{"formula": "ScGaO3", "sg": "#194", "case": "-2.4% biaxial strain in the (11-20) plane", "xc": "r²SCAN", "volume [Å³ per atom]": 10.7}
{"formula": "CaHfAg2Sn4", "sg": "P4/mmm", "xc": "GGA-PBEsol", "volume [Å³ per atom]": 21.9}